Simulation summary

1. Fe1 Mn1 (space group P4/mmm, #123), +1.6% uniaxial strain along [001]: PBEsol (remark: doubtful; without LO-TO splitting) ω_max(Γ) 171 cm-1
2. Sn3SiC4 (space group P-43m): PBE+D3 computed energy gap 1.8 eV
3. calcite-type AlBO3 (space group R-3c): PET-OMat-S (machine-learned potential) c44 93.09 GPa, Poisson's ratio (Voigt–Reuss–Hill average) 0.240, aggregate compressional wave velocity VP 10.24 km/s, vt (polycrystal) 5.992 km/s, elastic Debye temperature θD 983.4 K
4. 2H-SiC (space group P63mc): PBE aggregate compressional wave velocity VP 12.05 km/s, vt (polycrystal) 7.615 km/s, elastic Debye temperature θD 1137 K; vs experiment: SiC (3C, F-43m): Debye temperature 1200 K; SiC (phase not stated): longitudinal speed of sound 12000 m/s (ceramic, sintered, typical value), transverse speed of sound 7.54 km/s (ceramic, armour-grade tile, density 3.152 g/cm3, ultrasonic)
5. Ga1 P2 Sb1 (space group P-4m2, #115): PET-MAD-S 1.6 (machine-learned potential) average volume per atom 25 Å³/atom
6. Lu1 O3 Y1 (space group P-3m1, #164), +1% biaxial strain in the (0001) plane: PBEsol strain energy per atom 2.271 meV per atom, ⟨σ∥⟩ (tension positive) 2.983 GPa
7. Gd1 Na1 O2 (space group I41/amd, #141): HSEsol magnetization M 1.8 Bohr magnetons per atom
8. In1 Na1 S1 Te1 (space group Pmm2, #25): PBE mass density 4.816 g cm⁻³, mean nearest-neighbour distance 2.793 Å, a-axis lattice constant 4.211 Å, unit-cell edge length b 5.568 Å, c-axis lattice parameter 13.12 Å, average first-shell bond length around the In site 2.927 Å